Simulation summary

We ran SevenNet-l3i5 (machine-learned potential) on TaNbW2 (space group F-43m, No. 216) and found that its incompressibility is 243 GPa.
When CaTaNO2 (space group Pmc2_1, No. 26) is calculated with MACE-MPA-0 (machine-learned potential), the incompressibility is 120 GPa.
When Cr2Hf2C3 (space group C2/m, No. 12) is calculated with PET-OMat-S (machine-learned potential), the incompressibility is 227 GPa.
We ran SevenNet-l3i5 (machine-learned potential) on MnPt3Cu (space group Cmcm, No. 63) (remark: not the ground state) and found that its incompressibility is 215 GPa.
When LaScHfPt2 (space group F222, No. 22) is calculated with r2SCAN, the incompressibility is 113 GPa.
We ran PET-MAD-S 1.6 (machine-learned potential) on ZrTi2TaGe2 (space group P4mm, No. 99) and found that its incompressibility is 131 GPa.
We ran PBEsol on Ca4N2ClI (space group R-3m, No. 166) and found that its incompressibility is 60 GPa.
When Nb2IrRh (space group P4/mmm, No. 123) is calculated with HSE06, the incompressibility is 267 GPa.
We ran PBEsol on chalcopyrite BeGeAs2 and found that its incompressibility is 76 GPa.
When half-Heusler MnIrSn is calculated with PET-OMat-S (machine-learned potential), the incompressibility is 115 GPa.
When Mg2CdY3Cu3 (space group Amm2, No. 38) is calculated with r2SCAN, the incompressibility is 68 GPa.
We ran PBEsol on PtAg8 (space group I4/mmm) and found that its incompressibility is 133 GPa.